Computed values

When the (001) surface of SrLa2SnO6 [P21/c] (6.0 Å film) is calculated with HSE06, the electron affinity is 2.39 eV.

When wurtzite BeO is calculated with PBEsol+D3(BJ), the median energy of the optical transitions is 13.72 eV.

We ran AM05 on YInIr2O7 [Imma, No. 74] (remark: doubtful: it includes the strain energy of another functional's geometry) and found that its energy of mixing from Y2Ir2O7 and In2Ir2O7 in the Fd-3m structure is -3.625 meV/atom.

When Br substituting for Cl in a sheet of CdClI (1 in 12) is calculated with LDA, the electron affinity is 3.43 eV.

We ran PBEsol+DMFT on the (10-10) surface of WTi2O6 [P-31m] (4.3 Å film) and found that its calculated band gap is 0.00 eV.

We ran HISS on a Zr dopant on a Ti site in HfTiCu2Ge4 [P4mm, No. 99] (sublattice concentration 1/4) and found that its density of states within about 0.4 eV of the Fermi level is 0.316 states/eV per atom.

We ran MS-PBEl on a (001) slab of BaCuSn2 [Cmcm, No. 63] (film thickness 9.2 Å) (remark: doubtful: it includes the strain energy of another functional's geometry) and found that its surface energy is 0.65 J/m2.

When La6SiGe2Se3 [P-1, No. 2] is calculated with GAM, the calculated gap between filled and empty levels is 0.000 eV.